## zinc-blende GaAs (F-43m), Mo<sub>Ga</sub> defect, charge -1, atom: Ga with 4 As at 2.45 to 2.46 Å, 4.0 Å from the defect
r2SCAN meta-GGA results
QTAIM atomic charge of Ga in the ground state: 0.64 e
shift in the QTAIM atomic charge of Ga from its value in the defect-free crystal: -0.03 e

## a-InGaZnO<sub>4</sub>, one N2 molecule, most favorable site in one cell, center to nearest glass atom 1.2 Å before insertion, shortest contact after insertion 2.57 Å for N–O
rev-vdW-DF2 on r2SCAN+rVV10 geometries results
remark: not checked against measurements; a learned potential made the glass; bonds of the glass change
E<sub>sol</sub> (vs. free gas, < 0 if bound): 1.33 eV

## (2×1) Si<sub>0.5</sub>Ge<sub>0.5</sub>(100) with one chlorine atom chemisorbed on each atom of the surface dimers, etch step (*Ge)2SiCl2 + Cl2(g) → (*Ge)SiCl3 + *GeCl (Cl2 breaking the Si-Ge back bond; once the site has reacted with 1 Cl2), cleavage of the 2.43 Å bond of the Si initially coordinated by Cl at 2.03 and 2.09 Å and Ge at 2.37 and 2.43 Å, cell area 1.22 nm²
r2SCAN+rVV10 results
remark: includes the strain of a crowded layer; one random arrangement of the alloy
Si-Cl distance at the transition state (a bond that the reaction forms): 4.39 Å
Ge-Cl distance at the transition state (a bond that the reaction forms): 2.93 Å
TS bond distance of the Cl–Cl bond cleaved in the reaction: 2.07 Å
scissile Si–Ge bond length in the transition structure: 2.59 Å

## SiH3Cl adsorbed on Si-terminated TaSi2(10-12) precovered with 9.2 Cl per nm², 1.53 nm² cell
RPBE//rev-vdW-DF2 results
remark: the same calculation in rev-vdW-DF2 missed its lab check on clean surfaces; the surface itself rearranges; the layer rearranges into a lower form than its reference; it may split as it lands; may include a further rebuilding of the surface; the layer is metastable; it binds differently on the clean surface
adsorption energy difference from the bare surface (positive if weaker): 0.32 eV

## α-Al2O3 (R-3c), La on Al's site next to Si on Al's site, charge +1
r2SCAN meta-GGA results
remark: such values missed their lab check, which had only other elements
Al 2p core-electron binding energy shift ΔCEBE referenced to defect-free bulk (initial-state model, mean of 3 atoms at a distance of 3.0 Å from the defect centre): 0.31 eV

## product complex of the gas-phase ligand exchange Ni(dmap)2 + AlH3 → NiH(dmap) + AlH2(dmap), singlet; dmap: 1-dimethylamino-2-propoxide
PBE0-D3(BJ)//ωB97X-D3(BJ) results
remark: not checked against measurements; spin-contaminated
ΔH(298 K) relative to separated reactants: -287.6 kJ/mol

## two-atom system of uncharged La and Pb in free space, lowest electronic state found, relative to the separated-atom limit
scalar-relativistic ωB97M-V results
remark: not checked against measurements; lacks spin-orbit coupling, which matters here
V(r = 2 Å): 7.066 eV
V(r = 2.2 Å): 1.985 eV
V(r = 2.4 Å): -0.410 eV
V(r = 2.6 Å): -1.322 eV

## T-phase (P42/nmc) Hf<sub>0.5</sub>Zr<sub>0.5</sub>O<sub>2</sub> (110) film with 8 layers of metal ions and vacuum on both sides, Miller indices referred to a 3.6 × 3.6 × 5.2 Å cell, alternating Hf and Zr planes, 2 O each replaced by 2 F per surface per 26 Å² cell
r2SCAN on r2SCAN+rVV10 geometries results
remark: not checked against measurements; the bare film is only metastable; it may have no barrier to the lower form; only metastable
reaction energy relative to the bare film per O replaced by 2 F, consuming HF and releasing H<sub>2</sub>O (negative if favorable): -2.720 eV

## monoclinic ZrO<sub>2</sub> (P2<sub>1</sub>/c), Ir<sub>Zr</sub> defect, total magnetization (μB): 0 for q = -1, 1 for q = -2
HISS results
remark: a lower electronic state was found; one charge is never the lowest (negative U); one vibration describes it poorly; such values missed their lab check
mean number of phonons emitted (Huang–Rhys factor) on relaxing in charge state -1 from the charge -2 geometry: 110
ħω_eff, charge state q = -1, along the -1/-2 configuration coordinate: 27 meV
ħω_eff, charge state q = -2, along the -1/-2 configuration coordinate: 17 meV

## O vacancy near the a-Al<sub>2</sub>O<sub>3</sub>/monolayer-WSe<sub>2</sub> interface, in a-Al<sub>2</sub>O<sub>3</sub>, 5.5 Å from interface 2, site bonded to 3 Al, E<sub>F</sub> at the monolayer WSe<sub>2</sub> VBM, referenced to molecular O<sub>2</sub>
r2SCAN+rVV10 results
remark: one site in one model; not checked against measurements
ΔH<sub>f</sub> (q = +1): 5.63 eV
ΔH<sub>f</sub> (q = 0): 6.37 eV

## Al substituting for Si at the (131) twin boundary in C54 TiSi2, 2.74 solute atoms per nm², with a the shortest axis and c the longest
r2SCAN meta-GGA results
minimum Al-Si distance: 2.53 Å
minimum Al-Ti distance: 2.69 Å
net Bader charge of the Al solute atom: 1.20 e
additional expansion perpendicular to the boundary plane vs. the clean boundary: 0.09 Å

## amorphous phase of In-Ga-Zn-O with 2:3:1 cation stoichiometry, Ga atom (bonded to 4 O; 3.45 Å from the defect) at an O vacancy holding one H (charge +1; as H on metal; the missing O was bonded to 1 In, 1 Ga and 1 Zn; nearest metals In at 1.7 Å, Zn at 2.1 Å, Ga at 2.4 Å, In at 3.2 Å and In at 3.4 Å)
r2SCAN meta-GGA results
remark: such values missed their lab check; a learned potential made the glass; includes a lasting rearrangement of the glass
nuclear quadrupole coupling constant C_Q of ⁷¹Ga: -14.0 MHz
η<sub>Q</sub>: 0.77

## 4H-SiC (P63mc), Cl on C's site next to P on C's site, 4H polytype, charge -1, spin 1/2, on the hexagonal site of C and the quasi-cubic site of C, about C1 symmetry, nucleus: C with 4 Si at 1.86 to 1.89 Å, 4.42 Å from the atom with the most spin
PBEsol on HSE06 geometries results
remark: probably depends on the cell's size
isotropic HFCC for ¹³C: 21.7 MHz
¹³C anisotropic hyperfine parameter b (A∥ = a + 2b): 0.56 MHz
Voronoi atomic spin population ρ: 0.009 electrons

## aqueous equilibrium [Co(NO3)2(H2O)3] + NO3⁻ ⇌ [Co(NO3)3(H2O)3]⁻, ligand, in any protonation state: nitrate
PBE0-D3(BJ)/SMD//B3LYP-D4 with no outer waters results
remark: the same calculation in ωB97M-V/SMD missed its lab check; the method's mean absolute error on like measurements is 10.0 log units
log₁₀ K<sub>bind</sub> (25 °C): -0.1

## parallel WSi<sub>2</sub>N<sub>4</sub> bilayer with the top layer sliding from AbBcBbA BcCaCcB to AbBcBbA CaAbAaC stacking, at 4 GPa vertical pressure, sites listed from the bottom up, capitals for anions
optB86b-vdW results
remark: not checked against measurements; this method probably binds layers somewhat too strongly
potential energy barrier for sliding one layer over the other: 25.86 meV per unit cell
activation energy per unit area for layer sliding: 3.531 meV Å⁻²

## Zn<sub>2</sub>SnO<sub>4</sub> (P<sub>4122</sub>):Ti_Zn 6.25%, 1.5×10²¹ cm⁻³, neutral dopants periodically arranged on sites of symmetry 2 with 6-fold oxygen coordination, undoped lattice constants from r2SCAN, SOC omitted
HSE06 on r2SCAN geometries results
remark: not checked against measurements; unreliable, as the coarse k-mesh may polarize the carriers falsely
VBM spin splitting (minority − majority): 0.001 eV
exchange splitting of the conduction band minimum (minority minus majority spin): -0.002 eV